Computed values

Calculations on the (001) face of tetragonal ZnGa₂S₄ (P4̄2m) with r²SCAN+rVV10 (remark: about 1.0 eV more on a face of like energy) yield an electron affinity χ from a semilocal functional of 3.56 eV and an E_vac − E_VBM (semilocal DFT) of 6.14 eV.